Calculated properties

SrO-terminated (001) face of tetragonal SrTiO$_{3}$, bare to begin with, after each of 0.8 O per nm² is replaced by 2 F, reaction O(surface) + 2 HF(g) → 2 F(surface) + H2O(g), in-plane supercell area: 1.21 nm2 by RPBE//r2SCAN+rVV10 (remark: not checked against measurements) → mean reaction energy (from zero up to this coverage) -2.59 eV
clean Ag(111) surface after uptake of 13.9 N atoms/nm², reaction 1/2 N2(g) → N(surface), in-plane supercell area: 0.86 nm2 by r2SCAN+rVV10 (remark: this method missed its lab check; a rebuilt layer, which a real surface needn't reach; the slab may be too thin) → mean reaction energy (from zero up to this coverage) 2.60 eV, mean reaction energy (from 10.4 per nm² up to this coverage) 2.97 eV
clean Al(100) surface after uptake of 6.3 S atoms/nm², reaction 1/2 S2(g) → S(surface), in-plane supercell area: 1.27 nm2 by RPBE//r2SCAN+rVV10 (remark: r2SCAN+rVV10 missed its lab check; a rebuilt layer, which a real surface needn't reach) → mean reaction energy (from zero up to this coverage) -2.17 eV, mean reaction energy (from 3.1 per nm² up to this coverage) -2.14 eV
Cl/ZrN(100) with 7.2 Cl atoms nm⁻² adsorbed on the originally clean surface, reaction HCl(g) → Cl(surface) + 1/2 H2(g), in-plane supercell area: 0.84 nm2 by RPBE//r2SCAN+rVV10 (remark: not checked against measurements) → mean reaction energy (from zero up to this coverage) -1.45 eV
clean Mo(100) surface after uptake of 2.5 H atoms/nm², reaction H(g) → H(surface), in-plane supercell area: 0.79 nm2 by r2SCAN+rVV10 (remark: this method missed its lab check; r2SCAN+rVV10's magnetism here may be an artefact) → mean reaction energy (from zero up to this coverage) -3.19 eV
I/InP(110) with 4.1 I atoms nm⁻² adsorbed on the originally clean surface, reaction 1/2 I2(g) → I(surface), in-plane supercell area: 1.47 nm2 by rev-vdW-DF2//r2SCAN+rVV10 (remark: r2SCAN+rVV10 missed its lab check on metals; a rebuilt layer, which a real surface needn't reach) → mean reaction energy (from zero up to this coverage) -1.34 eV, mean reaction energy (from 2.7 per nm² up to this coverage) -1.40 eV
fluorinated monoclinic HfO2(001), with 7.6 bridging F per nm², after replacing 5.7 O per nm² by 2 F each, reaction O(surface) + F2(g) → 2 F(surface) + 1/2 O2(g), 1.05 nm² cell by HSE06//r2SCAN+rVV10 (remark: not checked against measurements; the starting surface has a lower form) → mean reaction energy (from zero up to this coverage) -4.43 eV
initially clean β-Si$_{3}$N$_{4}$(10$\bar{1}$0) with 9.1 H/nm² adsorbed, reaction H(g) → H(surface), in-plane supercell area: 1.32 nm2 by r2SCAN+rVV10 (remark: not checked against measurements; a rebuilt layer, which a real surface needn't reach) → mean reaction energy (from zero up to this coverage) -3.90 eV
Ge(100)-p(2×2) + 6.3 S/nm², adsorbed on the bare buckled-dimer surface, reaction H2S(g) → S(surface) + H2(g), in-plane supercell area: 1.28 nm2 by RPA@PBEsol//r2SCAN+rVV10 (remark: r2SCAN+rVV10 missed its lab check on metals; a rebuilt layer, which a real surface needn't reach) → mean reaction energy (from zero up to this coverage) -0.96 eV
initially bare W(110), after adsorbing 14.2 N per nm², reaction NH3(g) → N(surface) + 3/2 H2(g), 0.85 nm² cell by rev-vdW-DF2//r2SCAN+rVV10 (remark: r2SCAN+rVV10 missed its lab check; a rebuilt layer, which a real surface needn't reach) → mean reaction energy (from zero up to this coverage) -0.58 eV
4H-SiC(11$\bar{2}$0), clean before adsorbing 11.2 F nm⁻², reaction HF(g) → F(surface) + 1/2 H2(g), in-plane supercell area: 1.07 nm2 by HSE06//r2SCAN+rVV10 (remark: r2SCAN+rVV10 missed its lab check on metals; a rebuilt layer, which a real surface needn't reach) → mean reaction energy (from zero up to this coverage) -1.53 eV
F-terminated Si(111) (one F per top Si atom) with 1.7 F per nm² additionally adsorbed, reaction HF(g) → F(surface) + 1/2 H2(g), in-plane supercell area: 1.15 nm2 by r2SCAN+rVV10 (remark: this method missed its lab check on metals; a rebuilt layer, which a real surface needn't reach) → mean reaction energy (from zero up to this coverage) -0.62 eV
originally bare rutile-type GeO$_{2}$(110) slab with 0.9 O nm⁻² removed and 2 Br added in place of each, reaction O(surface) + Br2(g) → 2 Br(surface) + 1/2 O2(g), in-plane supercell area: 1.07 nm2 by RPBE//r2SCAN+rVV10 (remark: not checked against measurements; sensitive to the slab's thickness) → mean reaction energy (from zero up to this coverage) 0.96 eV
rearranged form of amorphous SiO2 with free OH, after adsorbing 5.5 HF per nm², reaction HF(g) → HF(surface, split or whole), 1.45 nm² cell by RPBE//r2SCAN+rVV10 (remark: not checked against measurements; a rebuilt layer, which a real surface needn't reach; its edge-sharing tetrahedra may be unusually reactive; one patch of a glass that a learned potential made) → mean reaction energy (from 4.1 per nm² up to this coverage) -0.38 eV
Cl-substituted anatase TiO$_{2}$(001), with 5.5 O/nm² of the initially bare surface replaced by 2 Cl per O, reaction O(surface) + 2 HCl(g) → 2 Cl(surface) + H2O(g), in-plane supercell area: 1.28 nm2 by r2SCAN+rVV10 (remark: not checked against measurements; a rebuilt layer, which a real surface needn't reach; the starting surface has a lower form) → mean reaction energy (from zero up to this coverage) -1.16 eV, mean reaction energy (from 3.1 per nm² up to this coverage) -0.36 eV
H/GaAs(110) with 11.8 H atoms nm⁻² adsorbed on the originally clean surface, reaction 1/2 H2(g) → H(surface), in-plane supercell area: 1.35 nm2 by HSE06//r2SCAN+rVV10 (remark: r2SCAN+rVV10 missed its lab check on metals; a rebuilt layer, which a real surface needn't reach) → mean reaction energy (from zero up to this coverage) -0.01 eV, mean reaction energy (from 8.9 per nm² up to this coverage) 0.41 eV
initially bare GaN(10-10), after adsorbing 4.1 Cl per nm², reaction HCl(g) → Cl(surface) + 1/2 H2(g), 0.99 nm² cell by rev-vdW-DF2//r2SCAN+rVV10 (remark: not checked against measurements) → mean reaction energy (from zero up to this coverage) -0.59 eV
clean Rh(100) surface after uptake of 27.9 F atoms/nm², reaction F(g) → F(surface), in-plane supercell area: 1.15 nm2 by rev-vdW-DF2//r2SCAN+rVV10 (remark: r2SCAN+rVV10 missed its lab check; a rebuilt layer, which a real surface needn't reach; its electronic state is in doubt; r2SCAN+rVV10's magnetism here may be an artefact) → mean reaction energy (from zero up to this coverage) -3.32 eV
clean Ru(0001) surface after uptake of 7.9 I atoms/nm², reaction I(g) → I(surface), in-plane supercell area: 0.76 nm2 by rev-vdW-DF2//r2SCAN+rVV10 (remark: r2SCAN+rVV10 missed its lab check) → mean reaction energy (from zero up to this coverage) -2.78 eV
clean Ir(100) surface after uptake of 20.4 F atoms/nm², reaction F(g) → F(surface), in-plane supercell area: 1.18 nm2 by RPBE//r2SCAN+rVV10 (remark: r2SCAN+rVV10 missed its lab check; a rebuilt layer, which a real surface needn't reach) → mean reaction energy (from zero up to this coverage) -2.90 eV
initially bare α-MoO3(010), after replacing 3.1 O per nm² by 2 F each, reaction O(surface) + 2 HF(g) → 2 F(surface) + H2O(g), 1.29 nm² cell by RPBE//r2SCAN+rVV10 (remark: not checked against measurements; the slab may be too thin) → mean reaction energy (from 1.5 per nm² up to this coverage) -0.72 eV
initially bare cubic TaN(100), after replacing 5.2 N per nm² by 2 O each, reaction N(surface) + O2(g) → 2 O(surface) + 1/2 N2(g), 0.77 nm² cell by RPBE//r2SCAN+rVV10 (remark: not checked against measurements; a rebuilt layer, which a real surface needn't reach; the slab may be too thin; the starting surface has a lower form) → mean reaction energy (from zero up to this coverage) -6.88 eV
clean Nb(110) surface after uptake of 3.3 N atoms/nm², reaction N(g) → N(surface), in-plane supercell area: 0.92 nm2 by rev-vdW-DF2//r2SCAN+rVV10 (remark: r2SCAN+rVV10 missed its lab check) → mean reaction energy (from zero up to this coverage) -7.97 eV
CoSi$_{2}$(111) with an Si-Co-Si surface trilayer, originally bare, with an adsorbed Br density of 0.9 atoms nm⁻², reaction 1/2 Br2(g) → Br(surface), in-plane supercell area: 1.10 nm2 by rev-vdW-DF2//r2SCAN+rVV10 (remark: not checked against measurements) → mean reaction energy (from zero up to this coverage) -1.63 eV